Simulation summary

[r2SCAN+rVV10] CsCaYBr6 in P-31c: field gradient Vzz (Cs) = -1.95 ×10²¹ V/m², field gradient's asymmetry (Cs) = 0.00, quadrupole coupling size (Cs) = 0.162 MHz, highest NQR line (Cs) = 0.035 MHz, field gradient Vzz (Ca) = -0.022 ×10²¹ V/m², field gradient's asymmetry (Ca) = 0.00
[r2SCAN+rVV10] CsBrCl in I4/mmm: field gradient Vzz (Cs) = 2.92 ×10²¹ V/m², field gradient's asymmetry (Cs) = 0.00, quadrupole coupling size (Cs) = 0.242 MHz, highest NQR line (Cs) = 0.052 MHz, field gradient Vzz (Br) = 87.1 ×10²¹ V/m², field gradient's asymmetry (Br) = 0.00
[r2SCAN+rVV10] Cu2GaTe3 in Cc: field gradient Vzz (Ga) = -2.14 ×10²¹ V/m², field gradient's asymmetry (Ga) = 0.91, quadrupole coupling size (Ga) = 8.84 MHz, highest NQR line (Ga) = 4.99 MHz
[DFT (r2SCAN)] Ti2MnSi2 in P4/mbm: field gradient Vzz (Ti) = -1.17 ×10²¹ V/m², field gradient's asymmetry (Ti) = 0.48, quadrupole coupling size (Ti) = 7.00 MHz, highest NQR line (Ti) = 1.46 MHz, field gradient Vzz (Mn) = 0.30 ×10²¹ V/m², field gradient's asymmetry (Mn) = 0.00